[HSE06] Ta2W3Mo2, (10-11) film, about 11 Å thick (on the ordered crystal's own axes), with Ti for the outermost Ta: density of states N(E) averaged over approximately EF ± 0.2 eV = 0.548 states/eV per atom
[HSE06] Ti3Se4 (titanium selenide) (C2/m), (110) facet, 16.6 Å film (remark: doubtful: it includes the strain energy of another functional's geometry): surface energy γ = 0.65 J/m2
[r²SCAN+SOC] Cu2TiTe3, I substituting for Te (next to 3 Cu and 2 Ti) in a sheet, 8.33% I: density of states N(E) averaged over approximately EF ± 0.4 eV = 0.446 states/eV per atom
[r2SCAN] intermetallic MnNi5(100) surface (Cmmm), 3.5 Å film: WF = 4.55 eV
[PBEsol] alpha-cristobalite GeO2 (P41212), neutral Ge vacancy, 24-atom cell, Ge-rich: formation energy = 11.43 eV
[r2SCAN] CaAl2Te4 (calcium aluminum telluride) (I422), (100) facet, 16.0 Å film: CBM depth below vacuum = 3.87 eV
[HSE06] intermetallic TaW3(010) surface (Immm), 6.7 Å film: computed bandgap energy = 0.00 eV
[LDA] intermetallic Mg4YAu5 (P4/mmm), Cd on the Mg site (CdMg) (next to 8 Au and 6 Mg), 1 in 16 (remark: doubtful: it includes the strain energy of another functional's geometry): substitution energy = 0.80 eV
[HSE06] InLiP2O7 (P21), Mg on the Li site (MgLi), 1 in 6: substitution energy = 1.42 eV
[r²SCAN+D3(BJ)] Ga2AlSb3 (gallium aluminum antimonide) (Pmm2), neutral Ga-on-Sb antisite defect (GaSb) (site 1 of 4), 24-atom cell (remark: doubtful): total magnetization of the cell = 0.443 Bohr magnetons, maximum site-projected spin moment = 0.059 Bohr magnetons
[optPBE-vdW] T′-CuLa2O4, Te on the Cu site (TeCu), 1 in 5 (remark: doubtful: it includes the strain energy of another functional's geometry): substitution energy = 0.28 eV
[HSE06] Pb4Sn2S3Se3 (P1): computed maximum bandgap in the neighbourhood of the Fermi energy = 0.378 eV, computed HOMO-LUMO energy gap ΔEHL = 0.378 eV
[r2SCAN] BaIrPdIn2 (Cmme), Pb substituting for In (5-fold site), 1 in 12: lattice constant a = 6.736 Å, unit-cell parameter b = 6.729 Å, unit-cell parameter c = 10.69 Å, ⟨d⟩ from the doped site to its 5 NNs = 2.778 Å, ΔV_atom/V_atom = 0.514 %
[rev-vdW-DF2] Mg2Si (magnesium silicide) (P-62m), (10-10) facet, 18.2 Å film: WF = 3.86 eV
[MACE-MPA-0 (machine-learned potential)] Cd2Hg2ZnSe3S2 (Cm): E_form = -0.47 eV per atom
[PBEsol] MgLaCuZn (F-43m): C44 = 25.66 GPa, Poisson's ratio (Voigt–Reuss–Hill average) = 0.320, speed of sound (longitudinal, polycrystalline) = 4.059 km/s, transverse elastic wave velocity in the polycrystal = 2.088 km/s, Debye temperature from elastic constants = 254.9 K
[LDA] antiperovskite SnSr3O (Pm-3m), Ag on the Sr site (AgSr), 1 in 24: computed HOMO-LUMO energy gap ΔEHL = 0.000 eV
[PBEsol] Heusler SnMnNi2(110) surface, 6.3 Å film: magnetic moment = 1.11 μB per atom
[PBEsol] Zr2TaNbN4 (zirconium tantalum niobium nitride) (P3m1): density of states N(E) averaged over approximately EF ± 0.4 eV = 0.307 states/eV per atom
[HSE06] intermetallic RuNi(11-20) surface (P3m1), 5.3 Å film: magnetic moment = 1.24 μB per atom
[PBEsol] Mg2Zn5FeSe4Te4 (Cm), close pair (remark: doubtful: the cells may differ in a second way, such as a distortion that only some of them made, so their differences needn't come from the stated change): energy change ΔE on forming the pair from isolated defects = -0.038 eV
[BEEF-vdW] Na2MnZrSe4 (sodium manganese zirconium selenide) (P2/m), neutral Zr interstitial (Zr_i), 32-atom cell, from the pure elements (remark: not the ground state; doubtful: it includes the strain energy of another functional's geometry): formation energy = -0.24 eV
[r2SCAN] Pt2Fe2NiSi2 (platinum iron nickel silicide) (Cm): compression modulus = 195 GPa
[SevenNet-0 (machine-learned potential)] intermetallic ScHfIrCu (F-43m): average volume per atom = 17.2 A^3/atom
[N12] SnTiO3 (P-1), Pb substituting for Sn, 1 in 6: substitution energy = 0.11 eV
[PBEsol] Y8As3Te4S (R-3m): E_form = -1.62 eV per atom
[PET-MAD-S 1.6 (machine-learned potential)] intermetallic Ca3Pt2Au(100) surface (Cmmm), 4.9 Å film: surface energy γ = 0.69 J/m2
[HISS] ZnP2 (zinc phosphide) (Pna21), (010) facet, 5.1 Å film (remark: doubtful: it includes the strain energy of another functional's geometry): surface energy γ = 1.21 J/m2
[PBEsol] LiVF6 (lithium vanadium fluoride) (C2/m), (010) facet, 10.8 Å film: surface energy γ = 0.15 J/m2
[PBEsol] TaAg2Pt2 (Cm): E_form = -0.27 eV per atom
[HSE06] intermetallic PtAgCu2 (P4/mmm), Pd on the Ag site (PdAg), 1 in 8: density of states N(E) averaged over approximately EF ± 0.4 eV = 0.260 states/eV per atom
[PBEsol] WCs2ClBr5 (I4mm), neutral W interstitial (W_i), 36-atom cell: density of states N(E) averaged over approximately EF ± 0.4 eV = 0.736 states/eV per atom